First-principles data

According to HSE06, Na2Sb2TeSe3 (#1) has a heat of formation of -0.65 eV per atom. At the r2SCAN+rVV10 level, Bi3SbTe6 (#166) (R-3m site ordering, fraction of unlike pairs = 17%) shows a heat of formation of -0.23 eV per atom. According to r2SCAN+D3(BJ), LuClAt2 (#160) has a heat of formation of -1.67 eV per atom. At the mBEEF level, V3MoC4 (#123) shows a heat of formation of -0.30 eV per atom. According to LDA, Co4Ga (#87) (FM) (remark: doubtful: it includes the strain energy of another functional's geometry) has a heat of formation of -0.09 eV per atom. According to LAK, TiGeO4 (#8) has a heat of formation of -2.59 eV per atom. At the HSE06 level, Na2BaMnP2O8 (#164) shows a heat of formation of -2.59 eV per atom. According to r2SCAN, WTiO4 (#109) has a heat of formation of -2.64 eV per atom. According to MACE-MPA-0 (machine-learned potential), WAl2 (#139) has a heat of formation of -0.01 eV per atom. According to r2SCAN+D3(BJ), germanium disulphide (#205) has a heat of formation of -0.04 eV per atom. When GeS2 (phase not stated) is measured, the formation enthalpy is -125.4 kJ/mol (298 K). At the r2SCAN level, CrRu8 (#139) shows a heat of formation of 0.16 eV per atom. According to r2SCAN, Mg8Pt4Pd2ZnAu (#10) has a heat of formation of -0.73 eV per atom. According to PBEsol, Ru3Co2Al5 (#10) has a heat of formation of -0.63 eV per atom. According to MACE-MPA-0 (machine-learned potential), GaIn4AsSb4 (#8) has a heat of formation of -0.14 eV per atom. At the SCAN+rVV10 level, MgCuS2 (P3m1) shows a heat of formation of -0.89 eV per atom. According to MACE-MPA-0 (machine-learned potential), Y2MnRu2 (#71) has a heat of formation of -0.27 eV per atom. According to PBEsol, Pd2Ni (#62) (FM) has a heat of formation of 0.03 eV per atom. At the PBEsol level, Nb2W2CN2 (#44) shows a heat of formation of -0.56 eV per atom. According to r2SCAN+D3(BJ), Zr3S2Se2Te2 (#156) has a heat of formation of -1.29 eV per atom. At the HSE06 level, Ag2PbSiO4 (#82) (remark: doubtful: it includes the strain energy of another functional's geometry) shows a heat of formation of -1.33 eV per atom. At the rev-vdW-DF2 level, monogermane (#217) shows a heat of formation of 0.12 eV per atom. According to rev-vdW-DF2, Li2TeCl6 (#163) has a heat of formation of -1.31 eV per atom. At the PBEsol level, Cd5Al2 (#15) shows a heat of formation of 0.11 eV per atom. According to HSE06, HfNb3Mo3Al (#146) (remark: doubtful: it includes the strain energy of another functional's geometry) has a heat of formation of -0.11 eV per atom. At the LDA level, Li2CuTaSe2S2 (#42) (remark: doubtful: it includes the strain energy of another functional's geometry) shows a heat of formation of -0.85 eV per atom. At the MACE-MPA-0 (machine-learned potential) level, CrTiN2 (#8) shows a heat of formation of -1.00 eV per atom. According to r2SCAN, LaYAsSb (R3m) has a heat of formation of -1.63 eV per atom. According to MACE-MPA-0 (machine-learned potential), LuOH (#216) has a heat of formation of -2.47 eV per atom. At the r2SCAN level, BaCa2Sn (#63) shows a heat of formation of -0.55 eV per atom. At the PBEsol+D3(BJ) level, Au6CdSb (Pmm2) (remark: doubtful: it includes the strain energy of another functional's geometry) shows a heat of formation of -0.08 eV per atom. At the r2SCAN+D3(BJ) level, FeNb2S6 (#9) shows a heat of formation of -1.00 eV per atom. At the BEEF-vdW level, Mo2FeTe4 (P-1) (remark: doubtful: it includes the strain energy of another functional's geometry) shows a heat of formation of -0.19 eV per atom.